First-principles data

## the gas-phase ligand exchange In(CH3)3 + BBr3 → In(CH3)2Br + BBr2CH3
ωB97X-D3(BJ) results
In-C distance (reacting bond in the first reactant): 2.15 Å
In-C Mayer bond order (reacting bond in the first reactant): 1.03
Hirshfeld charge on the In in the first reactant: 0.60 e
B-Br distance (reacting bond in the second reactant): 1.89 Å
B-Br Mayer bond order (reacting bond in the second reactant): 1.38
Hirshfeld charge on the B in the second reactant: 0.09 e